Computed values

crystal	system	method	remark	EB(Hf 4f7/2) (adsorbate-free surface E_vac = 0, calibrated to one experimental line) [eV]
OH-terminated m-HfO2(001) (7.6 bridging OH nm⁻²)	Hf atom (in C11H24HfN3; bonded to 3 N and 5 C, and to O of the surface) of reacted HfCp(NMe2)3 (turned into C11H24HfN3 (with H from the slab, on Hf and O)), surface coverage 0.95 nm⁻²	HSE06 ΔSCF on r2SCAN+rVV10 geometries	its lab check passed, but had no case like this; its calibration, in a metal, may not carry over; other products may be lower; less sure for a transition metal in a compound	21.82